a 5-layer stack of InSe in AbbA CaaC AbbA BccB CaaC stacking (sites lettered from the bottom, anions in capitals) was studied in rev-vdW-DF2 with spin-orbit coupling (remark: not checked against measurements), where its conduction band edge at Γ with respect to the vacuum level above the slab equals -5.061 eV, its proportion of the conduction-band-edge state localised in layer 1 from the bottom equals 17 %, its proportion of the conduction-band-edge state localised in layer 2 from the bottom equals 19 %, its proportion of the conduction-band-edge state localised in layer 3 from the bottom equals 22 %, its proportion of the conduction-band-edge state localised in layer 4 from the bottom equals 22 % and its proportion of the conduction-band-edge state localised in layer 5 from the bottom equals 20 %.